Calculated properties

[HISS] (010)-oriented NbVO5 surface (space group P2_1/m, no. 11), 9.2 Å film: ionization potential (IP) = 8.3 eV
[DFT-PBEsol] (110)-oriented LuNbO4 surface (space group C2/m, no. 12), 11.3 Å film: ionization potential (IP) = 6.6 eV
[DFT-PBEsol] Mg2HgZnSe4 (space group I-42m), (100) surface, 14.8 Å film: ionization potential (IP) = 5.7 eV
[DFT-r2SCAN] La5As4Bi (space group R-3m), (11-20) surface, 8.7 Å film: ionization potential (IP) = 3.4 eV
[HSE12] Ge2AlTaO6, free-standing 2D crystal: ionization potential (IP) = 6.8 eV
[HLE16] AlPS4 (space group C2/m, no. 12), free-standing 2D crystal, 3 layers: ionization potential (IP) = 7.8 eV
[HISS] (10-10)-oriented CsInBr3 surface (space group R-3, no. 148), 9.4 Å film: ionization potential (IP) = 6.1 eV
[DFT-r2SCAN] CsZnI3 (space group C2/m), (110) surface, 8.2 Å film: ionization potential (IP) = 6.1 eV